Calculated properties

compound  symmetry  functional  result
hexagonal Sc3Zr3IrTe2  P-62m, no. 189  r²SCAN  reflection dip wavelength λ_dip 470 nm; reflectance at the dip 38 %
hexagonal LaPt2Zn3  P6/mmm, no. 191  r²SCAN  average volume per atom 18.1 Å³/atom
monoclinic C10H4Cl2N4S4  P21/c, no. 14  r2SCAN+rVV10  effective mass of electrons 0.93 m₀
monoclinic Gd2W4O15  P21/c, no. 14  r²SCAN  second-order elastic constant C44 36.8 GPa; second-order elastic constant C55 25.5 GPa; second-order elastic constant C66 34.0 GPa; second-order elastic constant C15 -8.7 GPa; second-order elastic constant C25 -6.1 GPa; second-order elastic constant C35 -3.4 GPa
hexagonal SrCu2Ag3  P6/mmm, no. 191  r²SCAN  shear modulus 29.2 GPa; Young's modulus E 78.0 GPa; Poisson's ratio 0.34; ρ 7.72 g/cm³; B 78.5 GPa; A^U 0.05
tetragonal CaIn2Te4  I4/m, no. 87  r2SCAN+rVV10 shifted to the HSE06 gap  refractive index in the long-wavelength limit 2.79; ion-clamped dielectric constant 7.76; real part of the complex refractive index at 589 nm 3.22; optical birefringence (λ → ∞) 0.270; double refraction for 589 nm light 0.385; absorption threshold for vertical transitions at α = 1 μm⁻¹ 2.58 eV
monoclinic FeRuSb4  P2/m, no. 10  r²SCAN  density of states at the Fermi level with spin-orbit coupling 0.24 per eV per atom
hexagonal Hf3Rh2IrGa3  P-62m, no. 189  r²SCAN  first-neighbor distance r(Ir–Ga) 2.60 Å; first-neighbor distance r(Rh–Ga) 2.66 Å; first-neighbor distance r(Hf–Rh) 2.78 Å